Computed values

| formula | theory | remark | thermochemical threshold energy at 0 K [eV] |
|---|---|---|---|
| dissociative electron attachment to gas-phase WF5Cl yielding WF4Cl⁻ + F | ωB97M-V//ωB97X-D3(BJ) | not checked against measurements | 1.85 |
| gas-phase dissociative electron attachment e⁻ + Nb(OMe)2 → Nb(OMe) + OCH3⁻ | B2GP-PLYP-D3(BJ)//ωB97X-D3(BJ) | not checked against measurements | 3.87 |
| dissociative electron ionisation of an isolated HfCl3(NCO) molecule giving neutral HfCl2(NCO), Cl⁺ and 2 outgoing electrons | B2GP-PLYP-D3(BJ)//ωB97X-D3(BJ) | not checked against measurements | 18.19 |
| dissociative electron ionisation of an isolated PO2Cl molecule into POCl⁺, atomic oxygen and 2 outgoing electrons | B2GP-PLYP-D3(BJ)//ωB97X-D3(BJ) | not checked against measurements | 15.78 |